Calculated properties

compound & system & method & product O-H bond length (new bond) [Å] \\
\hline
low-cristobalite SiO$_2$(101) carrying 4.9 single silanol (≡Si–OH) sites per nm² & etch step (*O)SiF(CH3)2 + HF(g) + H2O(g) → *OH + H2O(g) + SiF2(CH3)2(g) (HF breaking the last Si-O back bond, with H2O as the proton's relay), 1.63 nm² cell & r2SCAN+rVV10 & 0.96 \\